Computed values

Crystal & Symmetry & Functional & Result \\
\hline
silver copper aluminum selenide (Ag2CuAlSe4) & I-4, tetragonal & r2SCAN & volume 23.8 Å³/atom \\
K4Nb8SiO18(PO4)4 & P-4m2, tetragonal & r2SCAN & hole mass (in the ab plane) 5.7 m_e \\
FrRa2Zn2F9 & R3m & r2SCAN & mean electron mass 0.43 m_e \\
Y6NiPt & Pmc21 & r2SCAN & calculated band gap with spin-orbit coupling 0.00 eV \\
intermetallic Mg2PdIn & P4/mmm, tetragonal & r2SCAN & nearest neighbours (Mg–Pd) 2.73 Å; nearest neighbours (Mg–In) 3.15 Å \\
strontium rhenium oxide (Sr11Re4O24) & I41/a, tetragonal & r2SCAN & nearest neighbours (Re–O) 1.86 Å; nearest neighbours (Sr–O) 2.37 Å \\
Pd4Au3Bi & I4/mmm & r2SCAN & calculated band gap with spin-orbit coupling 0.00 eV \\
Rb3In3RuO8 & R-3m & r2SCAN & electron mass (in the ab plane) 5.0 m_e \\